Calculations on Sc3PdGa [Cmcm] with r²SCAN yield a Ga quadrupolar coupling constant CQ (absolute value) of 5.37 MHz and a highest nuclear quadrupole resonance frequency of gallium of 2.69 MHz.

With r²SCAN, we obtain for Cs2 O7 Pa2 Sr1 [I4/mmm, no. 139] a Sr quadrupolar coupling constant CQ (absolute value) of 2.38 MHz, a highest nuclear quadrupole resonance frequency of strontium of 0.397 MHz, a principal EFG component Vzz at the Pa site of -5.49 ×10²¹ V/m² and an EFG asymmetry (Pa) of 0.00.

With r²SCAN, we obtain for Ba3 Ir1 O6 Sr1 [R-3c, no. 167] a Sr quadrupolar coupling constant CQ (absolute value) of 133 MHz, a highest nuclear quadrupole resonance frequency of strontium of 22.2 MHz, a principal EFG component Vzz at the O site of 9.95 ×10²¹ V/m², an EFG asymmetry (O) of 0.10, an O quadrupolar coupling constant CQ (absolute value) of 6.16 MHz and a highest nuclear quadrupole resonance frequency of oxygen of 1.84 MHz.

Calculations on GdMnSi [P4/nmm] with r²SCAN yield a Mn quadrupolar coupling constant CQ (absolute value) of 9.91 MHz, a highest nuclear quadrupole resonance frequency of manganese of 2.97 MHz, a principal EFG component Vzz at the Si site of 0.94 ×10²¹ V/m² and an EFG asymmetry (Si) of 0.35.